First-principles data

Task: estimate the r²SCAN-D4//ωB97X-D3(BJ) result for the NC₄H₈⁻ + InCl₂ fragmentation channel in DEA to gaseous InCl₂(NC₄H₈) (ligand: pyrrolidino) (remark: not checked against measurements).
Answer: Eth (thermochemical, 0 K) 1.57 eV

Q: What does PBE0-D3(BJ)//ωB97X-D3(BJ) give for the gas-phase dissociative ionization e⁻ + GeCp(OH) → Ge(OH)⁺ + Cp + 2 e⁻ (remark: not checked against measurements)?
A: The Eth (thermochemical, 0 K) is 9.73 eV.

Task: estimate the PBE0-D3(BJ)//ωB97X-D3(BJ) result for the gas-phase ion-pair formation e⁻ + GeH3(NMe2) → GeH2(NMe2)⁺ + H⁻ + e⁻ (remark: not checked against measurements).
Answer: Eth (thermochemical, 0 K) 9.11 eV

Q: What does r²SCAN-D4//ωB97X-D3(BJ) give for the gas-phase dissociative electron attachment e⁻ + FeCl → Fe + Cl⁻ (remark: not checked against measurements; a ground state's spin is unsure)?
A: The Eth (thermochemical, 0 K) is 0.32 eV.

Q: What does ωB97M-V//ωB97X-D3(BJ) give for the gas-phase dissociative ionization e⁻ + TaMeCl → TaMe + Cl⁺ + 2 e⁻ (remark: not checked against measurements; a ground state's spin is unsure)?
A: The Eth (thermochemical, 0 K) is 17.67 eV.

Task: estimate the r²SCAN-D4//ωB97X-D3(BJ) result for the gas-phase dissociative electron attachment e⁻ + Co(CO)2(NO)(CNMe) → Co(CO)2(NO) + CNMe⁻ (as loosely held pieces) (CNMe: methyl isocyanide) (remark: not checked against measurements).
Answer: Eth (thermochemical, 0 K) 2.09 eV

Q: What does PBE0-D3(BJ)//ωB97X-D3(BJ) give for the SO⁺ + F + 2e⁻ channel in electron ionization of gaseous SOF (remark: not checked against measurements)?
A: The Eth (thermochemical, 0 K) is 14.15 eV.

Task: estimate the ωB97M-V//ωB97X-D3(BJ) result for the gas-phase ion-pair formation e⁻ + ZrMeCl3 → ZrCl3⁺ + CH3⁻ + e⁻ (remark: not checked against measurements).
Answer: Eth (thermochemical, 0 K) 10.83 eV

Task: estimate the CCSD(T)//ωB97X-D3(BJ) result for the loss of Cl⁻ from PbCl₂ on gas-phase electron attachment to leave neutral PbCl (remark: not checked against measurements).
Answer: Eth (thermochemical, 0 K) -0.16 eV

Q: What does PBE0-D3(BJ)//ωB97X-D3(BJ) give for the dissociative attachment process e + CuO₂ → O + CuO⁻ in the gas phase (remark: not checked against measurements; the double hybrid and the other functionals disagree; a ground state's spin is unsure)?
A: The Eth (thermochemical, 0 K) is 1.31 eV.

Q: What does PBE0-D3(BJ)//ωB97X-D3(BJ) give for the gas-phase dissociative ionization e⁻ + Si(OH)(OMe)3 → Si(OH)(OMe)2⁺ + OCH3 + 2 e⁻ (remark: not checked against measurements)?
A: The Eth (thermochemical, 0 K) is 11.37 eV.

Q: What does ωB97M-V//ωB97X-D3(BJ) give for the dissociative attachment process e + IrCl₂Br → Cl + IrClBr⁻ in the gas phase (remark: not checked against measurements)?
A: The Eth (thermochemical, 0 K) is -0.70 eV.

Q: What does ωB97M-V//ωB97X-D3(BJ) give for the gas-phase dissociative ionization e⁻ + MgCl(NMe2) → MgCl + NMe2⁺ + 2 e⁻ (remark: not checked against measurements; a ground state's spin is unsure; the ion is taken intact, though it has a lower isomer)?
A: The Eth (thermochemical, 0 K) is 11.70 eV.

Q: What does CCSD(T)//ωB97X-D3(BJ) give for the gas-phase EI fragmentation pathway C₃F₆ + e⁻ → [C₂F₃]⁺ + CF₃ + 2e⁻ (parent molecule: hexafluoropropene) (remark: a ground state's spin is unsure)?
A: The Eth (thermochemical, 0 K) is 14.83 eV.

Q: What does r²SCAN-D4//ωB97X-D3(BJ) give for free-electron attachment to gas-phase Ga(NH₃) producing the atomic gallium anion and neutral NH₃ (remark: not checked against measurements; an atom's spin-orbit lowering may be too small)?
A: The Eth (thermochemical, 0 K) is 0.01 eV.

Task: estimate the r²SCAN-D4//ωB97X-D3(BJ) result for the gas-phase dissociative electron attachment e⁻ + NtBu → (CH3)2CN⁻ + CH3 (parent molecule: tert-butylnitrene) (remark: not checked against measurements).
Answer: Eth (thermochemical, 0 K) 0.25 eV

Task: estimate the ωB97M-V//ωB97X-D3(BJ) result for the gas-phase dissociative ionization e⁻ + (CH2SiCl2)2 → C2H3Cl4Si2⁺ (SMILES Cl[Si]1(Cl)[CH][Si](Cl)(Cl)C1) (rearranged) + H + 2 e⁻ (parent molecule: 1,1,3,3-tetrachloro-1,3-disilacyclobutane) (remark: not checked against measurements).
Answer: Eth (thermochemical, 0 K) 12.62 eV

Task: estimate the r²SCAN-D4//ωB97X-D3(BJ) result for the gas-phase dissociative ionization e⁻ + GaMe(PH3) → GaMe + PH3⁺ + 2 e⁻ (remark: not checked against measurements).
Answer: Eth (thermochemical, 0 K) 9.82 eV

Task: estimate the B2GP-PLYP-D3(BJ)//ωB97X-D3(BJ) result for the gas-phase EI fragmentation pathway BClI + e⁻ → BCl + I⁺ + 2e⁻ (remark: not checked against measurements).
Answer: Eth (thermochemical, 0 K) 12.23 eV

Task: estimate the B2GP-PLYP-D3(BJ)//ωB97X-D3(BJ) result for the gas-phase ion-pair formation e⁻ + HfCl4(thf) → HfCl4⁻ + THF⁺ + e⁻ (thf: tetrahydrofuran) (remark: not checked against measurements).
Answer: Eth (thermochemical, 0 K) 9.32 eV

Q: What does r²SCAN-D4//ωB97X-D3(BJ) give for the gas-phase dissociative ionization e⁻ + Si(NMe2)3(OEt) → Si(NMe2)3 + OEt⁺ (rearranged) + 2 e⁻ (remark: not checked against measurements)?
A: The Eth (thermochemical, 0 K) is 11.22 eV.

Q: What does PBE0-D3(BJ)//ωB97X-D3(BJ) give for the gas-phase dissociative ionization e⁻ + SnCl2(OtBu) → SnCl(OtBu) + Cl⁺ + 2 e⁻ (remark: not checked against measurements)?
A: The Eth (thermochemical, 0 K) is 14.91 eV.

Q: What does r²SCAN-D4//ωB97X-D3(BJ) give for the Sn(NH₂)⁻ + NH₂ channel of dissociative attachment to Sn(NH₂)₂ in the gas phase (remark: not checked against measurements)?
A: The Eth (thermochemical, 0 K) is 2.39 eV.

Task: estimate the PBE0-D3(BJ)//ωB97X-D3(BJ) result for the gas-phase ion-pair formation e⁻ + SiCl2(OtBu) → SiCl(OtBu)⁺ + Cl⁻ + e⁻ (remark: not checked against measurements).
Answer: Eth (thermochemical, 0 K) 7.93 eV

Q: What does PBE0-D3(BJ)//ωB97X-D3(BJ) give for the MoF₂⁺ + O + 2e⁻ channel in electron ionization of gaseous MoOF₂ (remark: not checked against measurements)?
A: The Eth (thermochemical, 0 K) is 15.34 eV.

Task: estimate the ωB97M-V//ωB97X-D3(BJ) result for the gas-phase dissociative electron attachment e⁻ + Ru(allyl)Cl(CO) → RuCl(CO)⁻ + allyl (remark: not checked against measurements).
Answer: Eth (thermochemical, 0 K) 0.74 eV

Task: estimate the B2GP-PLYP-D3(BJ)//ωB97X-D3(BJ) result for the gas-phase dissociative electron attachment e⁻ + BH(NHMe)2 → BH(NHMe) + NHMe⁻ (remark: not checked against measurements).
Answer: Eth (thermochemical, 0 K) 4.83 eV

Task: estimate the B2GP-PLYP-D3(BJ)//ωB97X-D3(BJ) result for the gas-phase ion-pair formation e⁻ + Ni(allyl)2 → Ni(allyl)⁺ + allyl⁻ + e⁻ (remark: not checked against measurements).
Answer: Eth (thermochemical, 0 K) 9.74 eV

Task: estimate the PBE0-D3(BJ)//ωB97X-D3(BJ) result for the gas-phase dissociative electron attachment e⁻ + AlH2(OtBu) → AlH2⁻ + OtBu (remark: not checked against measurements).
Answer: Eth (thermochemical, 0 K) 3.74 eV

Task: estimate the ωB97M-V//ωB97X-D3(BJ) result for the gas-phase dissociative electron attachment e⁻ + BMe2F → BMe2⁻ + F (remark: not checked against measurements).
Answer: Eth (thermochemical, 0 K) 7.30 eV

Task: estimate the CCSD(T)//ωB97X-D3(BJ) result for the gas-phase ion-pair formation e⁻ + EtC≡CEt → CH3CHCCCH2CH3⁺ + H⁻ + e⁻ (parent molecule: 3-hexyne) (remark: not checked against measurements).
Answer: Eth (thermochemical, 0 K) 10.25 eV

Task: estimate the ωB97M-V//ωB97X-D3(BJ) result for the gas-phase dissociative electron attachment e⁻ + SiCl2(OiPr) → SiCl(OiPr)⁻ + Cl (remark: not checked against measurements).
Answer: Eth (thermochemical, 0 K) 2.24 eV